Crystal	Space group	Case	Functional	Result	expt.
In2AlP2As	I-4m2, No. 119	at a pressure of 3 GPa	HSE06	calculated smallest direct gap 1.978 eV	-
magnesium metasilicate	R32, No. 155	at a pressure of 2 GPa	HSE06	calculated smallest direct gap 7.501 eV	MgSiO3 (enstatite, Pbca) at ambient pressure: band gap 8.8 eV (300 K, normal-incidence specular reflectance)
MgIn2GeN4	I-42m, No. 121	(100)-plane biaxial strain: -1%	RS-DDH	calculated smallest direct gap 2.109 eV	-
GaAlSSe2	Cc, No. 9	-4.5% (001) biaxial strain, out-of-plane dimension fixed	PBE0-1/3	calculated smallest direct gap 4.603 eV; energy relative to the unstrained cell 30.80 meV/atom; mean in-plane stress, positive in tension -5.256 GPa	-